Simulation summary

Within r²SCAN, the 13 O atoms (those within 4 Å of the defect) at an O vacancy (charge 0; the missing O was bonded to 1 In, 1 Ga and 2 Zn; nearest metals In at 1.5 Å, Ga at 1.8 Å, Zn at 2.2 Å, Zn at 2.7 Å and Ga at 3.5 Å) in non-crystalline InGaZnO<sub>4</sub> formed by cooling at 3 kelvin per picosecond (remark: not checked against measurements; a learned potential made the glass; includes a lasting rearrangement of the glass) is found to have a mean initial-state ΔE<sub>B</sub>(O 1s) relative to the same atoms with no defect of 0.12 eV. a free-standing (011) film of 7 cation layers cut from antipolar orthorhombic (Pbca) ZrO2 (indexed on a 10.1 × 5.3 × 5.1 Å cell, bare) was studied in r2SCAN+rVV10 (remark: not checked against measurements), where its surface energy σ (mean of both faces) equals 1.94 J/m^2, its ΔE<sub>tot</sub> w.r.t. the bulk P21/c phase equals 659.3 meV per cation, its energy of the parent bulk crystal relative to the bulk monoclinic (P21/c) phase equals 21.0 meV per cation and its absolute difference in E<sub>vac</sub> between the top and bottom surfaces equals 0.00 eV. Within r2SCAN+rVV10//rev-vdW-DF2, Rh(CH<sub>2</sub>CHCH<sub>2</sub>)(ads) → Rh(CH<sub>2</sub>CHCH)(ads) + H(ads) on the Rh(111) surface (remark: the same calculation in rev-vdW-DF2 missed its lab check; the slab's lower magnetic state isn't used) is found to have a reaction barrier measured from the adsorbed reactant of 0.49 eV. Within r2SCAN+rVV10 with PBEsol's Born charges and ε∞, PbZrO<sub>3</sub> with the perovskite structure (T = 0 K, single domain, constant-strain conditions, stress-free R3c geometry, pseudo-cubic c ≥ b ≥ a) (remark: not checked against measurements; the cell is polar, so this may be a frozen ferroelectric's response) is found to have a static dielectric constant along a of 75.4, a static κ along the b axis of 75.4 and a total (ionic + electronic) dielectric constant in the c direction of 74.0. Within r2SCAN+rVV10, the etch step (*Si)2(*SiCl)SiCl + Cl(g) → (*Si)2SiCl2 + *SiCl• (Cl• breaking the Si-Si dimer bond) on Si(100)-(2×1), with one Cl on each dimer atom (1.18 nm² cell) is found to have an equilibrium length of the newly formed Si-Cl bond in the optimized product structure of 2.07 angstrom. Within r2SCAN on HSE06 geometries, a F–F defect pair (F<sub>i</sub>–F<sub>O</sub>) in α-quartz silicon dioxide [P3<sub>2</sub>21] (charge -1, spin 1/2, about C1 symmetry, nucleus: O with 2 Si at 1.60 to 1.63 Å, 1.63 Å from the atom with the most spin) (remark: this charge is never the stable one; in a test radical the isotropic part was over 25% off the all-electron value) is found to have a ¹⁷O hyperfine coupling (A<sub>xx</sub> + A<sub>yy</sub> + A<sub>zz</sub>)/3 of -45.0 MHz and an anisotropic part b of the ¹⁷O hyperfine interaction (A∥ = a<sub>iso</sub> + 2b) of -4.39 MHz. one K atom on free-standing monolayer 1T-HfSe2 with one Se vacancy in the upper face (at the transition state for passing through) was studied in r2SCAN+rVV10 (remark: the spin state depends on the k-mesh), where its m<sub>Hirshfeld</sub>(K) equals 0.01 μB and its total spin moment of the cell equals 1 μB. An O atom (bonded to 2 Ga and 1 Zn; 2.82 Å from the defect) at interstitial H (charge -1; as a hydroxyl; nearest metals Ga at 2.4 Å, Ga at 2.4 Å, Ga at 2.5 Å, Ga at 2.5 Å and Ga at 2.6 Å) in amorphous ternary oxide containing gallium and zinc in a mole ratio of 2 to 1 was studied in LAK on r2SCAN geometries (remark: such values missed their lab check; a learned potential made the glass; metals trap two of the electrons, and in HSE06 such forms are almost never as stable as charge +1), where its ¹⁷O quadrupolar coupling constant C_Q equals 4.81 MHz. Within r2SCAN+rVV10, the band of the antisymmetric deformation of GeH3 bonded to Si (2 modes per cell) at the reacting site after the step GeH4(g) → GeH3* + H* (at the two atoms of one dimer (bare Si and bare Si)) on clean Si0.75Ge0.25(001)-2×1 (slab model with a cell area of 2.4 nm²) (remark: the product may have lower forms) is found to have an ω<sub>harm</sub> (intensity-weighted mean) of 875 1/cm and a harmonic wavenumber after deuteration (H → D) of 622 1/cm. Within rev-vdW-DF2//r2SCAN+rVV10, the etch reaction ZrF4(s) + 2 HBr(g) → ZrF2Br2(g) + 2 HF(g) of bulk ZrF4 [C2/c] (remark: only r2SCAN+rVV10 has a lab check's verdict) is found to have an overall reaction energy per atom removed of 2.34 eV. Within rev-vdW-DF2 on r2SCAN+rVV10 geometries, one Mg atom on free-standing monolayer h-BN with an isolated B vacancy, rim-substituted by 3 O atoms (remark: not checked against measurements) is found to have a penetration barrier through the sheet from the landing site of 2.70 eV. Within r2SCAN on r2SCAN+rVV10 geometries, a C atom (bonded to 4 C) of intact adsorbed tBuCOOH on bare Ru(0001) (coverage 0.99 per nm²) (remark: the hole is probably overscreened in this small cell; a charge-transfer final state, so the main line may lie higher) is found to have a net Bader charge of the core-ionized carbon atom, core-hole charge included of -0.99 e and an adsorbate's uptake of Bader electrons in response to core ionisation (overstates the charge transfer) of 0.42. Within ωB97X-D3(BJ), gaseous SiBr(NMe2)3⁺ (doublet, cation of: bromotris(dimethylamino)silane) is found to have a min. Hirshfeld spin pop., single NMe2 ligand of 0.00 and a maximum Hirshfeld spin population (α − β) of one N(CH₃)₂ fragment of 0.49. Within HSE06+rVV10 on r2SCAN+rVV10 geometries, one Pd atom on free-standing monolayer 1T-ZrS2 with one S vacancy in the upper face (where it lands from above, in a periodic sheet of 47 atoms) is found to have a top filled electronic level, measured from the vacuum level on the side where the atom sits of -6.56 eV and a LUMO level, with the atom-side vacuum level as zero of -4.96 eV. the Si(NH<sub>2</sub>)-NH + F⁻ reaction (aq, Si–N cleavage, corner site of the Si<sub>4</sub>(NH)<sub>6</sub> cage model of silicon nitride, other corners bearing H) (plus 3 explicit H2O, etchant conc. 1 M, proceeding associatively) was studied in ωB97M-V/SMD//B3LYP-D4 (remark: this method missed its lab check), where its electronic energy of the silicon–nitrogen bond cleavage transition state (TS3) referenced to the infinitely separated reactants equals -28.4 kJ mol⁻¹ and its electronic energy of the post-reactive complex measured from the reactants at infinite separation equals -78.8 kJ mol⁻¹. Ga (single atom) / free-standing pristine 1L 1H-MoTe<sub>2</sub> was studied in HSE06+rVV10 on r2SCAN+rVV10 geometries (remark: not checked against measurements), where its penetration barrier through the sheet from the landing site equals 2.20 eV. The reaction Si-N + NH3 → Si-NH2 + H-N of one molecule with one Si-N bond in amorphous Si<sub>44</sub>N<sub>62</sub>H<sub>26</sub> (a model of SiN:H at 20 at.% H concentration) (attack on Si bonded to 4 N, cleaving one typical 1.72 Å bond to N that links 3 Si, at 123° and 147° to that bond) was studied in transition-state theory on r2SCAN+rVV10 (remark: not checked against measurements; the glass is a bond-switching model; other bonds change too; the attacked bond doesn't fully break; no tunnelling or back reaction), where its pre-exponential factor including the ZPE term at 25 °C (log10 of the value in s⁻¹) equals 13.0, its log10 of the reaction rate constant k in s⁻¹ at 400 °C, starting from the molecular precursor state beside the bond equals -18.2, its decadic logarithm of the rate in s⁻¹, normalised per bond, with the dissolved molecules in equilibrium with 1 bar of gas at 400 °C equals -24.9, its pre-exponential factor including the ZPE term at 400 °C (log10 of the value in s⁻¹) equals 12.5, its log10 of the reaction rate constant k in s⁻¹ at 900 °C, starting from the molecular precursor state beside the bond equals -5.3 and its decadic logarithm of the rate in s⁻¹, normalised per bond, with the dissolved molecules in equilibrium with 1 bar of gas at 900 °C equals -12.3. Within ωB97M-V//ωB97X-D3(BJ), InCl<sub>3</sub>⁺ formation via neutral loss of CO from InCl<sub>3</sub>(CO)⁺ in the gas phase (remark: not checked against measurements) is found to have a dissociation energy at 0 K of 0.72 eV. Within HSE06 on r2SCAN+rVV10 geometries, antipolar ZrO<sub>2</sub> (orthorhombic, Pbca, No. 61) with cation-site occupancies of 3.12% Y and 3.12% Ga and a compensating O-site vacancy fraction of 1.56% (zero stress, one Zr<sub>30</sub>YGaO<sub>63</sub> special quasirandom structure (SQS)) (remark: not checked against measurements) is found to have a calculated E<sub>g</sub> (counting any defect levels) of 5.31 eV. Within ωB97M(2)//PBE0-D3(BJ), the gas-phase reaction GeH3(nPr) → GeH3 + nPr is found to have a bond strength as the dissociation enthalpy at T = 298 K of 320.1 kJ mol⁻¹. Within r²SCAN, glide on (111) with slip vector 1/2[1-10] in InAs (indium(III) arsenide) [F-43m] (shuffle set, 2% biaxial compressive strain in the slip plane) (remark: not checked against measurements) is found to have an unstable stacking energy, atoms relaxed laterally as well as along the fault normal of 724 mJ/m² and a fraction of the full slip at which the generalized stacking fault energy peaks, also relaxed laterally of 0.5. Within optB88-vdW//rev-vdW-DF2, the cyclo[SiSiSi](ad) → SiSiSi(ad) isomerization at the Mo(321) surface (remark: not checked against measurements; an adsorbate's atoms are at most weakly bonded to each other) is found to have a reaction energy relative to isolated adsorbed species, without coadsorbate interactions of -1.44 eV. Within r2SCAN+rVV10, the reaction Si-O + HBr → Si-Br + H-O of one molecule with one Si-O bond in amorphous-phase Si<sub>2</sub>N<sub>2</sub>O (pre-reactive complex, one typical scissile bond (1.64 Å), attack at Si bearing 1 O and 3 N, leaving-group O attached to 2 Si, angle at O of 126°) (remark: a learned potential made the glass) is found to have a r(Si_attacked–O_leaving) of 1.63 angstrom, a r(Si_attacked–Br_molecule) of 3.95 angstrom, a separation of the migrating hydrogen from the molecule-derived bromine of 1.43 angstrom and a r(leaving O···transferred H) of 3.99 angstrom. An ordered monolayer of the thiol C12H10S (R-SH → RS* + H*, R = biphenyl-4-yl, H* on a surface anion) on clean monoclinic WO<sub>3</sub>(001) (areal density 1.84 nm⁻², 1-molecule supercell) was studied in r2SCAN+rVV10 on rev-vdW-DF2 geometries (remark: not checked against measurements; protons moved, so the layer isn't quite the equation's product), where its reaction energy per molecule relative to the uncoated surface and gas-phase molecules (negative = favorable) equals -1.39 eV.